Within TPSSh, NaTlCdSe₂ [C2/m] is found to have a calculated energy gap of 1.5 eV. LaAgHgGa₂ [F222] was studied in HSE, where its atomic volume equals 22 A^3/atom.